Simulation summary

PBEsol ΔSCF on r2SCAN+rVV10 geometries run on amorphous SiO2 surface at a coverage of 4.1 OH per nm², O atom (in BHO; bonded to H and B; accepting an H bond from O, donating an H bond to O) of the adsorbed product of the step O-H* + O-B(OH)2* → (O)2B(OH)* + H2O (earlier: BCl3 binds at O-H and loses Cl as HCl, then H2O replaces the grafted group's Cl with OH, releasing HCl (twice)), 0.69 nm⁻² coverage (remark: its lab check passed, but had no case like this; one small patch, and a learned potential made the glass; the surface is metastable, as it has a lower form; the product may have lower forms) finished: binding energy Eb of the oxygen 1s level with respect to the vacuum level of the surface without adsorbates (calibrated to one measured line) = 538.81 eV, O 1s relative binding energy (substrate line set to zero) = 0.65 eV
r2SCAN on HSE06 geometries run on monoclinic hafnia (P21/c, monoclinic), Ti–Lu complex (TiHf–LuHf), charge +1, spin 1, about C1 symmetry, nucleus: O with 1 Ti at 2.08 Å and 2 Hf at 2.23 to 2.27 Å, with the most spin finished: CQ(¹⁷O) = -11.6 MHz, Voronoi spin population of the atom = 0.713 electrons